DFT results

Calculations on an adsorbed Pb monomer on fully H-capped Si(111) (one H per topmost Si) with r2SCAN+rVV10 yield a distance to the nearest H atom (at the easiest hop's saddle) of 2.43 Å, a height above the clean surface's outermost atom (at the easiest hop's saddle) of 0.93 Å, a Bader charge (at the easiest hop's saddle) of 0.26 e and a magnitude of its Hirshfeld spin moment (at the easiest hop's saddle) of 1.22 μB.